Computed values

AlB2-type niobium diboride by r2SCAN (remark: not checked against measurements) -> squared Drude plasma frequency (ħω_p)² along a 73.3 eV², ħ²ω_p² (Drude, E ∥ c) 78.9 eV²
ditantalum silicide (Ta₂Si) (space group I4/mcm) by r2SCAN (remark: not checked against measurements) -> squared Drude plasma frequency (ħω_p)² along a 11.2 eV², ħ²ω_p² (Drude, E ∥ c) 17.1 eV²
MgNi2Sn (space group Fm-3m) by r2SCAN (remark: not checked against measurements) -> (ħω_p)² 42.7 eV²
rock-salt HfN (space group Fm-3m) by RPBE (remark: not checked against measurements) -> (ħω_p)² 80.1 eV²
D019 Ir₃Mo by r2SCAN (remark: not checked against measurements) -> squared Drude plasma frequency (ħω_p)² along a 30.1 eV², ħ²ω_p² (Drude, E ∥ c) 32.1 eV²
fluorite-type PtAl2 (space group Fm-3m) by r2SCAN (remark: not checked against measurements) -> (ħω_p)² 66.8 eV²
B2 NiAl (space group Pm-3m) by r2SCAN (remark: not checked against measurements) -> (ħω_p)² 53.2 eV²
MgPd5P (space group P4/mmm) by r2SCAN (remark: not checked against measurements) -> squared Drude plasma frequency (ħω_p)² along a 15.5 eV², ħ²ω_p² (Drude, E ∥ c) 21.9 eV²
LuPd₂Si₂ (space group I4/mmm) by PBEsol (remark: not checked against measurements) -> squared Drude plasma frequency (ħω_p)² along a 21.6 eV², ħ²ω_p² (Drude, E ∥ c) 47.2 eV²
WRh3 (space group P63/mmc) by RPBE (remark: not checked against measurements) -> squared Drude plasma frequency (ħω_p)² along a 17.3 eV², ħ²ω_p² (Drude, E ∥ c) 21.0 eV²
AlMgSi (space group Pnma) by r2SCAN (remark: not checked against measurements) -> squared Drude plasma frequency (ħω_p)² along a 11.0 eV², ħ²ω_p² (Drude, E ∥ b) 48.7 eV², ħ²ω_p² (Drude, E ∥ c) 38.1 eV²
Al₂NiSc (space group Cmcm) by r2SCAN (remark: not checked against measurements) -> squared Drude plasma frequency (ħω_p)² along a 23.8 eV², ħ²ω_p² (Drude, E ∥ b) 16.2 eV², ħ²ω_p² (Drude, E ∥ c) 9.88 eV²
Ge₂Ni₃Sr (space group P6₃/mmc) by r2SCAN (remark: not checked against measurements) -> squared Drude plasma frequency (ħω_p)² along a 34.5 eV², ħ²ω_p² (Drude, E ∥ c) 1.37 eV²
MoP (space group P-6m2) by PBEsol (remark: not checked against measurements) -> squared Drude plasma frequency (ħω_p)² along a 27.7 eV², ħ²ω_p² (Drude, E ∥ c) 37.5 eV²
B20 AlPd by r2SCAN + spin-orbit coupling (remark: not checked against measurements) -> (ħω_p)² 17.3 eV²
6R-calcium disilicide by RPBE (remark: not checked against measurements) -> squared Drude plasma frequency (ħω_p)² along a 7.65 eV², ħ²ω_p² (Drude, E ∥ c) 4.89 eV²